First-principles data

crystal	symmetry	theory	result
MgCo4In	F-43m, no. 216	r2SCAN meta-GGA	nearest neighbours (Co–Co) 2.43 Å; nearest neighbours (Co–In) 2.86 Å; nearest neighbours (Mg–Co) 2.86 Å
SrCa4Mg	Pmma, no. 51	r2SCAN meta-GGA	nearest neighbours (Ca–Mg) 3.47 Å; nearest neighbours (Sr–Mg) 3.82 Å
Y3Sc2Mg3	Immm	r2SCAN meta-GGA	nearest neighbours (Sc–Mg) 3.10 Å; nearest neighbours (Y–Mg) 3.26 Å
Y2Cu6Zn	P-3m1, no. 164	r2SCAN meta-GGA	nearest neighbours (Cu–Cu) 2.45 Å; nearest neighbours (Cu–Zn) 2.54 Å; nearest neighbours (Y–Cu) 2.90 Å
TlCa2AcSe4	P2/m, no. 10	r2SCAN+rVV10	nearest neighbours (Ca–Se) 2.94 Å; nearest neighbours (Ac–Se) 3.10 Å; nearest neighbours (Tl–Se) 3.17 Å
Y2Pd2Cu	Immm, no. 71	r2SCAN meta-GGA	nearest neighbours (Pd–Cu) 2.61 Å; nearest neighbours (Y–Pd) 2.87 Å
MgAg6Ga8	R-3, no. 148	r2SCAN meta-GGA	nearest neighbours (Ag–Ga) 2.65 Å; nearest neighbours (Ga–Ga) 2.66 Å; nearest neighbours (Mg–Ag) 2.87 Å
Ti2FeCoRh2Al2	P-4m2, no. 115	r2SCAN meta-GGA	nearest neighbours (Co–Al) 2.57 Å; nearest neighbours (Rh–Al) 2.57 Å; nearest neighbours (Ti–Fe) 2.57 Å; nearest neighbours (Ti–Rh) 2.57 Å
ScHf2Al3	Imma	r2SCAN meta-GGA	nearest neighbours (Hf–Al) 2.93 Å; nearest neighbours (Sc–Al) 2.98 Å
LaPtZnGe2	I-4m2	r2SCAN meta-GGA	nearest neighbours (Ge–Ge) 2.53 Å; nearest neighbours (Pt–Ge) 2.54 Å; nearest neighbours (Zn–Ge) 2.54 Å; nearest neighbours (La–Ge) 3.27 Å
Cu6As4S9	P1	r2SCAN meta-GGA	nearest neighbours (As–S) 2.21 Å; nearest neighbours (Cu–S) 2.27 Å
KAgCdSe2	Cmme, no. 67	r2SCAN+rVV10	nearest neighbours (Ag–Se) 2.47 Å; nearest neighbours (Cd–Se) 2.71 Å; nearest neighbours (K–Se) 3.44 Å
Ca3Y2NpN6	C2/m	r2SCAN meta-GGA	nearest neighbours (Np–N) 2.19 Å; nearest neighbours (Y–N) 2.41 Å; nearest neighbours (Ca–N) 2.49 Å
La5In2	C2/c, no. 15	r2SCAN meta-GGA	nearest neighbours (La–In) 3.31 Å
Ca4HfTa3N8	R-3m, no. 166	r2SCAN meta-GGA	nearest neighbours (Ta–N) 2.17 Å; nearest neighbours (Hf–N) 2.21 Å; nearest neighbours (Ca–N) 2.41 Å
Ti4VB6	Cmmm, no. 65	r2SCAN meta-GGA	nearest neighbours (B–B) 1.72 Å; nearest neighbours (Ti–B) 2.30 Å; nearest neighbours (V–B) 2.37 Å
Sc2Mg2Ag2AuZn	P-4m2, no. 115	r2SCAN meta-GGA	nearest neighbours (Mg–Ag) 2.88 Å; nearest neighbours (Mg–Zn) 2.88 Å; nearest neighbours (Sc–Ag) 2.88 Å; nearest neighbours (Sc–Au) 2.88 Å
CaMo(PO4)2	C2/m	r2SCAN+U	nearest neighbours (P–O) 1.50 Å; nearest neighbours (Mo–O) 1.96 Å; nearest neighbours (Ca–O) 2.33 Å
Sr4Bi3F17	P1, no. 1	r2SCAN meta-GGA	nearest neighbours (Bi–F) 2.27 Å; nearest neighbours (Sr–F) 2.45 Å; nearest neighbours (F–F) 2.63 Å
CsKLi2Se2	P4mm, no. 99	r2SCAN+rVV10	nearest neighbours (Li–Se) 2.62 Å; nearest neighbours (K–Li) 3.30 Å; nearest neighbours (Cs–Se) 3.54 Å
Mn4ZnGaC2	P-6m2, no. 187	r2SCAN meta-GGA	nearest neighbours (Mn–C) 1.97 Å; nearest neighbours (Mn–Ga) 2.65 Å; nearest neighbours (Mn–Zn) 2.69 Å
B1 BaO	-	r2SCAN+rVV10	nearest neighbours (Ba–O) 2.76 Å
Ca2PCl	C2/c, no. 15	r2SCAN+rVV10	nearest neighbours (Ca–P) 2.80 Å; nearest neighbours (Ca–Cl) 2.95 Å
Ba3In2Si2	Immm, no. 71	r2SCAN meta-GGA	nearest neighbours (In–Si) 2.69 Å; nearest neighbours (Ba–Si) 3.54 Å; nearest neighbours (Ba–In) 3.55 Å
antiperovskite Mn3PdN	Pm-3m	r2SCAN meta-GGA	nearest neighbours (Mn–N) 1.99 Å; nearest neighbours (Mn–Pd) 2.81 Å
TiPdPb	F-43m, no. 216	r2SCAN meta-GGA	nearest neighbours (Pd–Pb) 2.71 Å; nearest neighbours (Ti–Pd) 2.71 Å
C14 Laves phase Li2Ca	-	r2SCAN meta-GGA	nearest neighbours (Li–Li) 3.09 Å; nearest neighbours (Li–Ca) 3.64 Å
CaSnS2F	P4/nmm, no. 129	r2SCAN+rVV10	nearest neighbours (Ca–F) 2.32 Å; nearest neighbours (Sn–S) 2.40 Å
PdSnAs	P2_1/c, no. 14	r2SCAN meta-GGA	nearest neighbours (Pd–As) 2.52 Å; nearest neighbours (Pd–Sn) 2.68 Å
Mn3Co8Si5	Pm-3m, no. 221	r2SCAN meta-GGA	nearest neighbours (Co–Si) 2.36 Å; nearest neighbours (Mn–Co) 2.43 Å
CeFeGeH2	P6_3/mmc, no. 194	r2SCAN meta-GGA	nearest neighbours (Fe–H) 1.63 Å; nearest neighbours (Fe–Ge) 2.41 Å; nearest neighbours (Ce–H) 2.47 Å
Sc4SiPSe2	P2/m	r2SCAN meta-GGA	nearest neighbours (Sc–P) 2.64 Å; nearest neighbours (Sc–Si) 2.65 Å; nearest neighbours (Sc–Se) 2.78 Å